r2SCAN gives Ge3Si (Pmma, #51) a computed energy band gap of 0.54 eV.

r2SCAN gives SrGeRuO5 (C2/c) a maximum magnetic moment on an individual atom of 0.83 μB, a J_s of 0.00 T and an energy by which FM order is favored over the best competing order of -165 meV per magnetic atom.

r2SCAN gives CaCu3O4 (Pm-3n, #223) a net magnetization of 0.00 μB per atom.

r2SCAN predicts that Mn3CoSi4 (R3, #146) has a mass density of 6.07 g/cm3, an energy above the convex hull of competing phases of 44 meV/atom, a cohesive energy of 4.47 eV/atom and a density of states at the Fermi level of 0.37 per eV per atom.

r2SCAN predicts that YZr5O9Se2F (Pmm2, #25) has a mass density of 5.94 g/cm3, an energy above the convex hull of competing phases of 96 meV/atom and a cohesive energy of 6.94 eV/atom.

PBEsol+DMFT at 600 K with J = 0.4 eV and a fixed double counting predicts that W2Mo2Fe3 (P6/mmm, #191) (j: 0.4, double counting: fixed, bands: pbesol, kelvin: 600) has a proportion of states on the magnetic ions at the poorer edge of the DMFT band gap, defined as 0 if the gap is absent or set by a broad band of 0.00 %.

r2SCAN+rVV10 gives ZrRuP2 (Pmn2_1, #31) a heat of formation of -0.93 eV/atom.

r2SCAN predicts that FeAl2Ge (Cmcm, #63) has a computed energy band gap of 0.00 eV.

r2SCAN+rVV10 gives Ag2TiNbS4 (P3, #143) an energy above the convex hull of competing phases of 11 meV/atom and a density of states at the Fermi level of 0.17 per eV per atom.

r2SCAN gives Cu3ScO3 (I4_132, #214) a computed energy band gap of 1.36 eV.

r2SCAN+rVV10 predicts that CdSnSb2 (I-42d) has a heat of formation of -0.06 eV/atom.

r2SCAN predicts that NaLi6Ni2N3 (P-3m1, #164) has a net magnetization of 0.00 μB per atom.

r2SCAN+U+rVV10 predicts that NiNbF8 (P21) (remark: the magnetic order is undecided) has a maximum magnetic moment on an individual atom of 0.97 μB, a J_s of 0.09 T and an energy by which FM order is favored over the best competing order of 0.0 meV per magnetic atom.

r2SCAN gives the (2 1 1) facet of LuFe4As2 (P4_2/mnm, #136) a workfunction of 4.35 eV.

r2SCAN gives SrZnS2 (P2_1/c, #14) a net magnetization of 0.00 μB per atom.

r2SCAN gives the (21-30) surface of YMn3B2 (P6/mmm) a surface energy per unit area of 2.18 J/m².

r2SCAN gives K3PbTi2(CN2)6 (R3, #146) (remark: with spin-orbit coupling) an energy above the convex hull of competing phases of 42 meV/atom.

r2SCAN+U+rVV10 gives K2Fe2Cl7 (Imma) (remark: the magnetic order is undecided) a maximum magnetic moment on an individual atom of 4.05 μB, a J_s of 0.04 T and an energy by which FM order is favored over the best competing order of -52 meV per magnetic atom.

r2SCAN gives Ca3Ga3As4 (P21/m) a heat of formation of -0.93 eV/atom.

r2SCAN predicts that VWSi2 (P4/nmm) has a mass density of 8.98 g/cm3, an energy above the convex hull of competing phases of 156 meV/atom, a cohesive energy of 5.77 eV/atom and a density of states at the Fermi level of 0.40 per eV per atom.

PBEsol with spin-orbit coupling in second variation predicts that Mn2SnBi (Pnma) has a magnetocrystalline anisotropy constant K (PBEsol) of 0.27 MJ/m³, a magnetic anisotropy energy per magnetic atom (PBEsol) of 0.077 meV and a PBEsol orbital moment on the atom with the largest magnetic moment of 0.072 μB.

r2SCAN+rVV10 predicts that Be3Sb2P4 (P1, #1) has a net magnetization of 0.00 μB per atom.

r2SCAN+DMFT at 600 K with a fixed double counting, paramagnetic predicts that Co6RhPt (Fm-3m, #225) (double counting: fixed, bands: r2scan, kelvin: 600) has a DMFT bandgap E_g in the PM phase of 0.0 eV, a largest long-time local moment (z component, paramagnetic DMFT) of 0.69 μB and a largest instantaneous local magnetic moment along one axis from DMFT of 1.60 μB.

r2SCAN gives HfAuGa (Pnma, #62) a net magnetization of 0.00 μB per atom.

r2SCAN+U predicts that In2VO5 (Pna21) has a shear modulus μ of 82 GPa and a Young's modulus of 213 GPa.

r2SCAN+U gives Ba11Fe6O8(AsO3)2(AsO4)6 (R-3m, #166) a shear modulus μ of 23 GPa and a Young's modulus of 61 GPa.

PBEsol gives Bi3Os3O11 (Pn-3) (remark: the magnetic order is undecided) a maximum magnetic moment on an individual atom of 0.10 μB, a J_s of 0.03 T, a Fermi-level spin polarization magnitude of 28 % and an energy by which FM order is favored over the best competing order of 0.0 meV per magnetic atom.

HSE06+D3 predicts that La2FeS4 (P-1, #2) has a net magnetization of 0.00 μB per atom.

OFR2 predicts that Mn2BeAl (F-43m, #216) has a net magnetization of 0.00 μB per atom.

r2SCAN+U+rVV10 predicts that CoSbO2(PO4) (P21/c) has an atomic volume of 11.4 A^3/atom.

r2SCAN gives the (20-21) surface of ScFeGe (P-62m) a surface energy per unit area of 1.60 J/m².

r2SCAN gives Na2CuNiF6 (P2_1/c, #14) a net magnetization of 0.00 μB per atom.